compound  symmetry  functional  volume per atom [Å^3/atom]
tetragonal Ba2MgH2Se2  I4/mmm, no. 139  HSE06  23.6